Computed values

| Formula | Symmetry | Functional | Result |
|---|---|---|---|
| Nb3SeTe8 | C2/m | optB88-vdW | average volume per atom 30 Å³/atom |
| Al7PSb6 | I-4m2 | LDA | m_h* (harmonic average over directions) 0.193 m0 |